Calculated properties

45 nm grain size Al–0.23% Ca with Σ5(310) CSL boundaries by GGA-PBE → segregation energy (E$_{segr}$) -1.51 eV
0.2% Ta-doped Cu with 200 nm grains and Σ5(100) twist GBs by GGA-PBE → segregation energy (E$_{segr}$) -0.638 eV